DFT results

| Crystal | Symmetry | Case | Functional | Atomic volume [Å3/atom] |
|---|---|---|---|---|
| Ru3Ni | Pmmm | at 5 GPa | DFT (PBEsol) | 12.5 |